DFT results

## MoSTe, sheet
LDA (VWN) results
hole effective mass m_h* harmonically averaged over directions: 5.817 m_e

## rhombohedral Sc2BiAlO6 (space group R3), at the lattice parameters of Sc2InAlO6
DFT-LDA results
hole effective mass m_h* harmonically averaged over directions: 1.589 m_e